Simulation summary

Calculations on MnCo2ZnC in P4/mmm with DFT-r2SCAN yield an absorptive part of the interband relative permittivity at 3 eV of 11 and an absorptive part of the interband relative permittivity at 5 eV of 8.3. With DFT-r2SCAN, we obtain for Y2PdCuAl4 in Amm2 an absorptive part of the interband relative permittivity at 0.5 eV of 22, an absorptive part of the interband relative permittivity at 0.75 eV of 24, an absorptive part of the interband relative permittivity at 1 eV of 28, an absorptive part of the interband relative permittivity at 1.25 eV of 37, an absorptive part of the interband relative permittivity at 1.5 eV of 33 and an absorptive part of the interband relative permittivity at 2 eV of 22. With DFT-r2SCAN, we obtain for TiIrAuZn in P4mm an absorptive part of the interband relative permittivity at 3 eV of 18 and an absorptive part of the interband relative permittivity at 5 eV of 13. With DFT-r2SCAN, we obtain for YRu2GeP in I4mm an absorptive part of the interband relative permittivity at 0.5 eV of 16, an absorptive part of the interband relative permittivity at 0.75 eV of 24, an absorptive part of the interband relative permittivity at 1 eV of 25, an absorptive part of the interband relative permittivity at 1.25 eV of 11, an absorptive part of the interband relative permittivity at 1.5 eV of 9.9 and an absorptive part of the interband relative permittivity at 2 eV of 13. Calculations on LaNiZn in C2/m with DFT-r2SCAN yield an absorptive part of the interband relative permittivity at 3 eV of 14 and an absorptive part of the interband relative permittivity at 5 eV of 5.5. Calculations on Mg2RuIrSn4 in Amm2 with DFT-r2SCAN yield an absorptive part of the interband relative permittivity at 3 eV of 17 and an absorptive part of the interband relative permittivity at 5 eV of 11. With DFT-r2SCAN, we obtain for TaNb4Cu4Si4 in I4/m an absorptive part of the interband relative permittivity at 0.5 eV of 53, an absorptive part of the interband relative permittivity at 0.75 eV of 44, an absorptive part of the interband relative permittivity at 1 eV of 35, an absorptive part of the interband relative permittivity at 1.25 eV of 34, an absorptive part of the interband relative permittivity at 1.5 eV of 29 and an absorptive part of the interband relative permittivity at 2 eV of 20. With r2SCAN+rVV10, we obtain for La4Ni4Bi3Sb5 in P-4m2 an absorptive part of the interband relative permittivity at 0.5 eV of 83, an absorptive part of the interband relative permittivity at 0.75 eV of 41, an absorptive part of the interband relative permittivity at 1 eV of 25, an absorptive part of the interband relative permittivity at 1.25 eV of 13, an absorptive part of the interband relative permittivity at 1.5 eV of 10 and an absorptive part of the interband relative permittivity at 2 eV of 13.